compound & system & theory & remark & ΔE$_{ads}$ for the molecularly adsorbed state (negative = stable) [eV] \\
\hline
pristine Mo(110) & Mo(CO)6 adsorbed on a full inhibitor layer of butylphosphonic acid (bound by BuPO3H2 → PC4H10O3* + ½ H2; 5.9 per nm²), less one molecule per cell,, 1.54 nm² of surface per supercell & r2SCAN+rVV10 & not checked against measurements; the reference layer relaxed to a lower form & -0.44 \\
a-Si$_3$N$_4$ with 4.3 NH$_2$/nm² and 4.3 NH/nm² & tetrakis(dimethylamido)hafnium adsorbed on a full inhibitor layer of CF3COOH (bound by CF3COOH + NH2* → C2O2F3* + NH3; 3.4 per nm²), less one molecule per cell,, 1.16 nm² of surface per supercell & r2SCAN+rVV10 & not checked against measurements; one patch of a glass that a learned potential made; the slab has a lower form & -0.80 \\
non-crystalline SiO$_2$ with 4.1 surface OH groups per square nanometer & pentakis(dimethylamido)tantalum adsorbed on a full inhibitor layer of acetic acid (bound by AcOH + OH* → C2H3O2* + H2O; 3.4 per nm²), 1.45 nm² of surface per supercell & ωB97M-V//r2SCAN+rVV10 & not checked against measurements; one patch of a glass that a learned potential made; the slab has a lower form & -0.90 \\
bare W(110) & bis(acetylacetonato)dioxomolybdenum adsorbed, 1.48 nm² cell & r2SCAN+rVV10 & the adsorbed molecule has a nearly broken bond & -6.31 \\
TiN(111), with a full layer of O in the places of the next N, and H on one O in three & MoF6 adsorbed, 0.93 nm² cell & optB88-vdW//r2SCAN+rVV10 & not checked against measurements; includes a rearrangement of the surface & -1.85 \\
pristine Cu(111) & RuO4 adsorbed on a full inhibitor layer of 2,2,6,6-tetramethyl-3,5-heptanedione (enol) (bound by Hthd → C11H19O2* + ½ H2; 1.3 per nm²), less one molecule per cell,, 1.48 nm² of surface per supercell & r2SCAN+rVV10 & not checked against measurements; a better pose may have been missed; the inhibitors move aside, over an unknown barrier & -3.93 \\
non-crystalline HfO$_2$ with 6.7 surface OH groups per square nanometer & tetrakis(dimethylamido)hafnium adsorbed on a full inhibitor layer of ethanol (bound by EtOH + OH* → C2H5O* + H2O; 5.9 per nm²), 1.19 nm² of surface per supercell & ωB97M-V//r2SCAN+rVV10 & not checked against measurements; one patch of a glass that a learned potential made & -0.97 \\
non-crystalline TiO$_2$ with 4.1 surface OH groups per square nanometer & tetrakis(dimethylamido)hafnium adsorbed on a full inhibitor layer of pyridine (bound by pyridine + H* → C5H6N*; 1.4 per nm²), 1.46 nm² of surface per supercell & r2SCAN+rVV10 & not checked against measurements; one patch of a glass that a learned potential made; the reference layer relaxed to a lower form & -1.87 \\
amorphous Al2O3 with 7.2 OH per nm² & SiCl4 adsorbed, 1.11 nm² cell & rev-vdW-DF2//r2SCAN+rVV10 & not checked against measurements; includes a surface proton's move; one patch of a glass that a learned potential made; the slab has a lower form & -0.69 \\
0.25 ML O(hcp)/Ru(0001) in the (2×2) phase & tetrakis(dimethylamido)hafnium adsorbed, 1.01 nm² of surface per supercell & rev-vdW-DF2//r2SCAN+rVV10 & not checked against measurements; crowded by its periodic images & -2.64 \\